Simulation summary

Formula, System, Functional, Remark, Uncorrected E_vac relative to N2 at 0 K [eV]
wurtzite Al0.67Sc0.33N(0001) thin-film capacitor with its top and bottom Al(111) electrodes shorted together, "8 cation planes thick, ordered alloy with zigzag chains of the rarer cation, fcc Al strained to fit the film, abrupt single-domain model, polarized from bottom to top, with one N vacancy in the layer of cation plane 3 from the bottom, one per 55 Å², neutral cell", RPBE on r2SCAN+rVV10 geometries, not checked against measurements; an electrode reconstructed, 3.69